Computed values

NbLaCaBaO6 in I-4, #82 by r2SCAN+D3(BJ)-ATM (remark: doubtful: the cell and its end members may not have kept one structure) → energy of mixing from Ba2LaNbO6 and Ca2LaNbO6 in the I4/m structure -9.470 meV/atom